- Au<sub>2</sub>Bi<sub>3</sub>In [P4/mmm]: PET-OMAD-S (machine-learned potential) (remark: without LO-TO splitting) highest-frequency Γ mode without LO–TO splitting 95 cm⁻¹
- Co<sub>2</sub>Fe<sub>2</sub>Mn<sub>3</sub> [R3m]: LDA (remark: doubtful: it includes the strain energy of another functional's geometry) E<sub>form</sub> -0.02 eV per atom
- Ba<sub>2</sub>Fe<sub>2</sub>O<sub>5</sub> [P4/mmm]: PET-OMat-S (machine-learned potential) (remark: not the ground state) G<sub>H</sub> 52.21 GPa, VRH Young's modulus 135.4 GPa, elastic stiffness c11 166.5 GPa, elastic stiffness c12 127.5 GPa, elastic stiffness c13 61.77 GPa, elastic stiffness c33 173.6 GPa
- Cu2Ni [P-3m1]: r2SCAN reflectance at 589 nm 66.80 %, refractive index at 589 nm 1.910, 589 nm extinction coefficient 3.814, refractive index at 193 nm 1.123, 193 nm extinction coefficient 1.889